ZnPt4Pd4 (space group I4/mmm) by r2SCAN → field gradient Vzz (Pt) 2.28 ×10²¹ V/m², field gradient's asymmetry (Pt) 0.08
ZnCu6Pt (space group P4/mmm) by r2SCAN → field gradient Vzz (Pt) 6.24 ×10²¹ V/m², field gradient's asymmetry (Pt) 0.00
GaAuSe2 (space group I-42m) by r2SCAN+rVV10 → field gradient Vzz (Au) -50.3 ×10²¹ V/m², field gradient's asymmetry (Au) 0.55, quadrupole coupling size (Au) 666 MHz, highest NQR line (Au) 349 MHz
AuGdSrTe3 (space group Cmcm) by r2SCAN+rVV10 → field gradient Vzz (Au) 6.19 ×10²¹ V/m², field gradient's asymmetry (Au) 0.82, quadrupole coupling size (Au) 81.9 MHz, highest NQR line (Au) 45.3 MHz